Calculated properties

compound & symmetry & system & method & remark & electron affinity [eV] & experiment \\
\hline
β-silicon nitride(0001) & P6$_{3}$/m, No. 176 & 5.8-Å-thick slab & r2SCAN+D3(BJ) & - & 3.5 & Si3N4 (amorphous): electron affinity = 2.1 eV \\
MoSe$_{2}$ (molybdenum diselenide) & - & isolated sheet & HSE06@PBE & - & 3.5 & - \\
wurtzite aluminum antimonide(10$\bar{1}$0) & - & 7.6-Å-thick slab & HSE06@PBE & - & 3.5 & AlSb (zincblende, F-43m): electron affinity = 3.64 eV (300 K) \\
ScBiSb$_{2}$Se$_{2}$Te$_{4}$ & - & isolated sheet & hybrid DFT (HSE06) & doubtful & 4.5 & - \\